## B2 La3 N3 Ni2 (I4/mmm), r²SCAN geometry
HSE06 + Boltzmann transport with a constant mean free path results
remark: not checked against measurements
transverse ordinary magnetoresistance Δρ/ρ0 (three-axis mean, B × mean free path = 100 T·nm): 2.2 %
transverse ordinary magnetoresistance Δρ/ρ0 (three-axis mean, B × mean free path = 1000 T·nm): 59 %
orbital Δρ∥/ρ0 averaged over three axes at Bℓ = 100 T·nm: 1.2 %
orbital Δρ∥/ρ0 averaged over three axes at Bℓ = 1000 T·nm: 21 %

## perovskite SrTiO3 with 1 Na for Sr and 1 F for O in 8 formula units, lowest arrangement found, stress-free, space group Cm, pseudocubic axes a ≤ b ≤ c, single domain at 0 K and fixed strain
DFT-PBEsol results
remark: the same calculation in r2SCAN+rVV10 missed its lab check; seems to include a switch that may be irreversible; the cell is polar, so this may be a frozen ferroelectric's response; omits the quantum motion that keeps real SrTiO3 non-polar
large-signal permittivity along c over ±1 MV/cm: 200
induced polarization P_ind at E = 1 MV/cm (along c, stiffer polarity): 7.85 μC/cm2
Wst at 1 MV/cm (along c, stiffer sense): 3.41 J/cm³
field-induced polarisation along c at 1 MV/cm, softer sense: 27.32 μC/cm2
c-axis energy storage density (ESD) at 1 MV/cm for the softer polarity: 4.27 J/cm³

## amorphous In-Ga-Zn oxide (In:Ga:Zn = 1:3:6), O atom (bonded to 2 In and 1 Zn; 3.52 Å from the defect) at interstitial H (charge -1; as H on metal; nearest metals Ga at 1.6 Å, Zn at 2.1 Å, In at 2.7 Å, Zn at 3.2 Å and Ga at 3.3 Å)
LAK on r2SCAN geometries results
remark: such values missed their lab check; a learned potential made the glass; usually not the lowest form at this charge; includes a lasting rearrangement of the glass
oxygen-17 quadrupolar coupling C_Q: 4.58 MHz

## rhombohedral germanium telluride, I substituting for Te
HSE06 + a hydrogenic model with r2SCAN's band mass results
remark: spin-orbit coupling matters here, and is left out; this method missed its lab check
(+1/0) charge transition level above the VBM: 0.73 eV
donor ionization energy (+1/0): 0.00 eV